Calculated properties

fcc Rh, (311) surface, 3.4 Å thick film by PET-OMAD-S (machine-learned potential) => surface energy 2.64 J/m²
La₂IrAgSb₂ (R3m, rhombohedral), (11-20) surface, 7.1 Å thick film by PBEsol (remark: doubtful: it includes the strain energy of another functional's geometry) => surface energy 0.96 J/m²
orthorhombic ZnSb, (100) surface, 9.4 Å thick film by LDA => surface energy 0.56 J/m²
AlN (F-43m), (110) surface, 4.6 Å film by MACE-MPA-0+D3(BJ) (machine-learned potential) => surface energy 2.72 J/m²